Mg5Cd3S8 in P-4, no. 81, +1% uniaxial deformation along [100] by SevenNet-0 (machine-learned potential) -> total energy per atom referenced to zero strain 0.239 meV per atom, applied uniaxial stress (σ > 0 for tension) 0.317 GPa
Mn2ZnAl in P4/mmm, no. 123, under uniaxial strain of +1.6% in the [001] direction, other dimensions fixed by PET-OMat-S (machine-learned potential) -> total energy per atom referenced to zero strain 1.547 meV per atom, applied uniaxial stress (σ > 0 for tension) 2.188 GPa
CoB in Pnma, +1.6% biaxial strain in the (001) plane, other dimensions held by DFT (LDA) -> total energy per atom referenced to zero strain 8.724 meV per atom, average in-plane stress (tensile positive) 11.43 GPa
In3P2As in I-4m2, no. 119, +0.8% equibiaxial strain in (100) by DFT-PBEsol -> total energy per atom referenced to zero strain 1.264 meV per atom, average in-plane stress (tensile positive) 0.959 GPa
Ba2SrCaTi4O12 in I4/mmm, +2% biaxial strain in the (110) plane, other dimensions held by DFT (LDA) (remark: doubtful) -> total energy per atom referenced to zero strain 12.86 meV per atom
HfSi2O6 in C2, no. 5, +0.8% equibiaxial strain in (001) by DFT-PBE -> total energy per atom referenced to zero strain 0.252 meV per atom, average in-plane stress (tensile positive) 0.581 GPa
Ba2MnReSb4 in I-4m2, no. 119, -0.75% uniaxial deformation along [110] by SevenNet-0 (machine-learned potential) -> total energy per atom referenced to zero strain 0.273 meV per atom, applied uniaxial stress (σ > 0 for tension) -0.393 GPa
Pb3CdSn2S6 in Cmmm, no. 65, -1.5% equibiaxial strain in (100) by DFT-PBEsol -> total energy per atom referenced to zero strain 5.929 meV per atom, average in-plane stress (tensile positive) -2.629 GPa
Fe2RhCo in Cmmm, no. 65, +1.5% equibiaxial strain in (100) by MACE-MPA-0 (machine-learned potential) -> total energy per atom referenced to zero strain 3.888 meV per atom, average in-plane stress (tensile positive) 3.364 GPa
Pb2SSe in P4/mmm, +2% uniaxial strain along [001] by DFT-PBEsol -> total energy per atom referenced to zero strain 4.221 meV per atom, applied uniaxial stress (σ > 0 for tension) 2.447 GPa
Mg4Zn3O7 in Imm2, no. 44, +3% equibiaxial strain in (010), other strain components zero by MACE-MPA-0+D3(BJ) (machine-learned potential) -> total energy per atom referenced to zero strain 19.02 meV per atom, average in-plane stress (tensile positive) 9.694 GPa
Ba2SrTi3O9 in Cm, +1% biaxial strain in the (001) plane, other dimensions held by rigid-ion Morse (force field) (remark: doubtful) -> total energy per atom referenced to zero strain 3.164 meV per atom, average in-plane stress (tensile positive) 3.935 GPa
double perovskite strontium gallium tantalate in Fm-3m, no. 225, +2% equibiaxial strain in (110) by DFT-PBE -> total energy per atom referenced to zero strain 9.693 meV per atom, average in-plane stress (tensile positive) 5.916 GPa
WN in I4/mmm, +2.4% biaxial strain in the (001) plane, other dimensions held by PET-OMAD-S (machine-learned potential) -> total energy per atom referenced to zero strain 32.19 meV per atom, average in-plane stress (tensile positive) 17.50 GPa
KRbAu2 in Fm-3m, no. 225, -1.6% equibiaxial strain in (001) by MACE-MPA-0 (machine-learned potential) -> total energy per atom referenced to zero strain 1.331 meV per atom, average in-plane stress (tensile positive) -0.395 GPa
SrCa2F6 in I4/mmm, no. 139, under uniaxial strain of +3% in the [100] direction, other dimensions fixed by DFT-PBEsol -> total energy per atom referenced to zero strain 4.002 meV per atom, applied uniaxial stress (σ > 0 for tension) 3.518 GPa